| compound | symmetry | case | method | result |
|---|---|---|---|---|
| CsRbMg₂Bi₂ | P4mm | - | r2SCAN-L | heat of formation -0.56 eV per atom |
| TlIn₄I₄Br | Immm | - | PET-MAD-S 1.6 (machine-learned potential) | highest Γ-point phonon frequency of the simulation cell 89.79 1/cm; TlIn₄I₅–TlIn₄Br₅ mixing energy (Immm endmembers as reference) 3.243 meV per atom |
| K₃H₂F | Immm | at 1.5 GPa | MACE-MPA-0 (machine-learned potential) | average volume per atom 20.0 Å³/atom |
| In₂Al₅As₄P₃ | R3m | under biaxial strain of -0.5% in the (0001) plane | PBE0+SOC | calculated Eg^dir 2.476 eV |
| BaSrAg₂P₂ | P3̄m1 | - | PBEsol+SOC | bulk modulus 61 GPa |
| Co₂Al₂PbSi | Imma | - | MACE-MPA-0 (machine-learned potential) | average volume per atom 15.8 Å³/atom |
| Ba₂IrAgN | P4/mmm | - | GGA-PBEsol | density of states within about 0.4 eV of the Fermi energy 0.381 states/eV per atom |
| Mg3Ir2Cu | Cmmm | - | r²SCAN | lowest Γ-point phonon frequency excluding acoustic modes (imaginary reported as negative) 66.05 1/cm |